Computed values

transition-state theory on optB88-vdW//r²SCAN+rVV10 run on a-SiO₂ with a surface OH coverage of 4.1 per nm², reaction O-[C5H15N2Si]* + MoO2Cl2 → O-MoOCl2(O[C5H15N2Si])* at a full inhibitor layer of tris(dimethylamino)(methyl)silane (bound by SiMe(NMe2)3 + H* → SiC5H15N2* + C2H7N; 1.4 per nm²), less one molecule per cell,, 1.45 nm² supercell, gas pressure 10 Pa (remark: not checked against measurements; one patch of a glass that a learned potential made; the slab has a lower form; with estimated vibrations) finished: log10 k_fwd (k_fwd in s⁻¹, adsorbed reactant) at 400 °C = -3.4
a collision-limit estimate on r²SCAN-D4//PBE0-D3(BJ) run on gas-phase reaction LaPhCl2 → LaCl2 + Ph (remark: not checked against measurements) finished: log10(k∞,max/s⁻¹) at 200 °C = -15.6, log10(k∞,max/s⁻¹) at 300 °C = -9.6, log10(k∞,max/s⁻¹) at 400 °C = -5.3
r²SCAN+rVV10 run on amorphous Si3N4 with 4.3 NH2 and 4.3 NH per nm², etch step (*N)2SiF2 + HF(g) → (*N)SiF3 + *NH (HF breaking the Si-N back bond; once the site has reacted with 1 HF), at the Si that starts bonded to F at 1.59, F at 1.61, N at 1.73 and N at 1.75 Å, whose 1.73 Å bond breaks, 1.16 nm² cell (remark: not checked against measurements; one patch of a glass that a learned potential made; one site of one small amorphous model; the surface is metastable, as it has a lower form) finished: initial-state adsorption energy Ead (negative for binding) = -0.49 eV
transition-state theory on rev-vdW-DF2//r²SCAN+rVV10 run on clean Ru(0001), reaction Hf(NMe2)4 → Hf(NMe2)3* + NMe2* (Hf(NMe2)4 = tetrakis(dimethylamido)hafnium) at a full inhibitor layer of 1-hexyne (bound by BuCCH → C6H9* + ½ H2; 6.3 per nm²), 1.57 nm² supercell, gas pressure 10 Pa (remark: not checked against measurements; a structure isn't fully relaxed; a surface atom is drawn up, over an unknown barrier; from a constrained structure, not a true saddle; with estimated vibrations) finished: log10 k_fwd (k_fwd in s⁻¹, adsorbed reactant) at 250 °C = -73.8
harmonic transition-state theory on rev-vdW-DF2 run on the reaction Si3H8* + Br* → SiH3SiH2SiH2* + HBr* on Si-terminated C49-TiSi2(021) (axes a < c < b) (remark: this method missed its lab check on barriers) finished: log10 of the reverse reaction rate per site in s⁻¹ at unit coverages and 300 °C = 10.7
r²SCAN+rVV10 run on Lu-substituted wurtzite AlN (16.7% cation-site substitution), (0001) film, +3% biaxial strain, Al₄₀Lu₈N₄₈ SQS cell, homogeneous polarization switching via the h-BN-like structure finished: mean anion–cation relative displacement = 0.994 Å, mean effective charge of an anion over its switching displacement = -3.07 e
ωB97M-V//ωB97X-D3(BJ) run on gaseous Ir(MeCp), name: (methylcyclopentadienyl)iridium finished: proportion of Ir 5d character in the vertically ionised molecular orbital = 34 %, proportion of C 2p character in the vertically ionised molecular orbital = 31 %, proportion of Ir 6s character in the vertically ionised molecular orbital = 27 %, proportion of the orbital losing an electron on vertical ionization that is not described by the free atoms' occupied shells = 5 %, √⟨r²⟩ of the orbital emptied upon vertical ionization = 1.9 Å
RPBE on rescaled PBEsol geometries run on Al (Fm3̄m, #225), A-type step on the (111) surface, one atomic layer in height, derived from (112) without reconstruction, steps separated by terraces of width 6.6 Å (remark: the same calculation in r2SCAN+rVV10 missed its lab check; not converged with the slab's thickness or the k-mesh) finished: step energy per repeat unit along the edge = 221 meV, formation energy per unit length of step edge = 76.9 meV/Å
r²SCAN+rVV10 run on Zn/Zn(0001), single adatom finished: nearest Zn neighbor distance in the transition-state geometry of the most favorable hop = 2.71 Å, adatom z coordinate at the saddle point of the easiest hop, with the clean surface's topmost atom at z = 0 = 2.47 Å, q_Bader(TS), lowest-barrier hop = 0.01 e, adatom local spin magnetic moment, magnitude, by Hirshfeld analysis at the saddle of the minimum-barrier hop = 0.00 μB
r²SCAN+rVV10 run on a-Zr₂Al₂O₇, reaction Zr-O + HF → Zr-F + H-O of one molecule with one Zr-O bond, one representative site: d(Zr–O) = 2.38 Å, attacked Zr neighbors 7 O, leaving O neighbors 1 Al + 3 Zr, ∠Zr–O–X = 87°, 90°, 129° from this bond (remark: this method missed its lab check on reaction energies; a learned potential made the glass; other bonds change too; the search is unsure in glasses with a metal; the molecule splits at another bond first) finished: reaction energy relative to the gas-phase molecule and the pristine glass (negative = exothermic) = -0.07 eV
r²SCAN run on cubic Sc₂O₃ (Ia3̄, #206), Y_Sc, 24d Wyckoff site with 6 oxygen neighbors, average site–O distance 2.12 Å (remark: this charge state isn't settled) finished: nearest-neighbour Y–O distance, charge state +1 = 2.14 Å, off-centre displacement of the Y atom at charge +1 = 0.03 Å
CCSD(T)//PBE0-D3(BJ) run on gas-phase reaction SiF3CH3 → SiF2CH2 + HF (remark: not checked against measurements) finished: enthalpy of reaction at 298 K = 431.9 kJ mol⁻¹
transition-state theory on HSE06-D3(BJ)//r²SCAN+rVV10 with a ωB97M-V cluster correction run on Ge(111), with one H on each top Ge atom, etch step (*Ge)3GeH + HBr(g) → (*Ge)2GeHBr + *GeH (HBr breaking the Ge-Ge back bond), 1.25 nm² cell (remark: r2SCAN+rVV10 missed its lab check on barriers) finished: common logarithm of the rate in s⁻¹ per empty site for crossing the barrier from the gas at 1 Torr and 25 °C = -24.3, common logarithm of the rate in s⁻¹ per empty site for crossing the barrier from the gas at 1 Torr and 250 °C = -12.5, common logarithm of the rate in s⁻¹ per empty site for crossing the barrier from the gas at 1 Torr and 600 °C = -6.1, log₁₀[k(25 °C)/s⁻¹] for reaction from the adsorbed complex = -17.1
r²SCAN run on amorphous InGaZnO4 (cooled at 3 K/ps), Ga atom (bonded to 4 O; to 5 O without the defect; 2.38 Å from the defect) at an O vacancy (charge 0; the missing O was bonded to 1 In and 2 Ga; nearest metals Ga at 1.7 Å, In at 1.9 Å, Ga at 2.4 Å, In at 3.3 Å and Ga at 3.4 Å) (remark: not checked against measurements; a learned potential made the glass; with the core hole its sign may differ) finished: Ga 1s BE shift (initial state only) vs. mean Ga BE of the defect-free film = 0.76 eV, change in the atom's initial-state Ga 1s binding energy on introducing the defect = 0.36 eV
ωB97M(2) with measured sublimation enthalpies and rev-vdW-DF2's formation energy of the solid run on reaction 5 Al(CH3CH(CH2)CH3)3(g) + 2 Co(CO)3(NO)(g) → Co2Al5(s) + 15 CH3C(CH2)CH3(g) + 6 CO(g) + 15/2 H2(g) + 2 NO(g) (remark: the same calculation in ωB97M-V missed its lab check) finished: enthalpy of reaction at 298 K = 15.62 eV
r²SCAN on r²SCAN+rVV10 geometries run on gaseous 1,3-diisopropyltriazene (Htriaz), N atom (bonded to 2 N), isolated molecular species finished: Q_Bader of N (ground state) = -0.13 e, Bader charge on N in the core-hole state, including the charge of the hole = -0.43 e
optB88-vdW//rev-vdW-DF2 run on SiH3Cl adsorbed on Si-terminated NiSi2(111) precovered with 2.6 dmap per nm², 1.54 nm² cell, dmap: 1-dimethylamino-2-propoxide (remark: the same calculation in rev-vdW-DF2 missed its lab check on clean surfaces; an adsorbed state may be short-lived; the clean surface's cell may differ in width) finished: coverage-induced change in adsorption energy from the clean surface (positive if weaker) = -0.29 eV
HSE06 run on α-Al₂O₃ (R3̄c, #167), Ru_Al, most stable configuration of each charge state (remark: not checked against measurements) finished: lowest principal value of the defect elastic dipole, q = -1, Fermi energy at the valence-band maximum (expansion positive) = 7.4 eV, middle eigenvalue of the elastic dipole tensor, charge state -1, EF at the valence band maximum (positive for lattice expansion) = 15.6 eV, largest principal elastic dipole component, q = -1, Fermi level referenced to and set at the VBM (positive sign for lattice dilation) = 15.6 eV
PBE0-D3(BJ)//ωB97X-D3(BJ) run on gas-phase ion-pair dissociation e⁻ + RuH₂Cl₂ → RuHCl₂⁺ + H⁻ + e⁻ (remark: not checked against measurements) finished: thermochemical threshold at 0 K = 11.41 eV
HSE06 run on Y-doped wurtzite AlN with Y on 25% of cation sites, confined to alternate (0001) planes, no applied stress or strain, modeled with an Al₃₆Y₁₂N₄₈ cell (remark: this method missed its lab check) finished: calculated VBM–CBM gap (counting any defect levels) = 3.8 eV
HSE06 run on adatom of H on the S face on free-standing monolayer WSSe (Janus 2H) (remark: the same atoms are lower as another defect; not checked against measurements) finished: binding energy of the free neutral atom to the sheet (positive if bound) = 0.39 eV
r²SCAN on r²SCAN+rVV10 geometries run on a-SiO₂ (1 OH per 6 Si, Si₃₆O₇₅H₆ supercell), one N2 molecule, in the limiting constriction of one cell, whose centre lies 0.96 Å from the nearest atom of the undistorted network, shortest contact 2.12 Å for N···H (remark: not checked against measurements; the glass is a bond-switching model; the barrier is only a lower bound for its path) finished: overall permeation barrier along the optimal minimum-energy path (MEP) through the glass, referenced to the isolated gas species = 1.03 eV, activation energy for diffusion, from the most stable site to the top of the easiest path through the glass = 1.06 eV
r²SCAN+rVV10 run on monoclinic HfO₂(1̄11) ALD starting surface with 2.3 terminal hydroxyls and 2.3 bridging hydroxyls (OH) per nm², reaction O-H* + SiMe2(NMe2)2 → O-SiMe2(NMe2)* + HNMe2 (first ligand exchange), 1.31 nm² simulation cell (remark: not checked against measurements) finished: pre-reaction adsorption energy, negative when bound = -1.40 eV, reaction energy from separated reactants to separated products, best site found = -1.78 eV
r²SCAN on HSE06 geometries run on wurtzite AlN (P6₃mc, #186), As_N, charge +3, spin 1/2, about C1 symmetry, nucleus: Al with 3 N at 1.82 to 1.85 Å and 1 As at 2.51 Å, 2.51 Å from the atom with the most spin (remark: the isotropic part lacks core polarization) finished: isotropic ²⁷Al HFCC = 1.06 MHz, ²⁷Al anisotropic hyperfine constant b (A∥ = a + 2b) = 6.00 MHz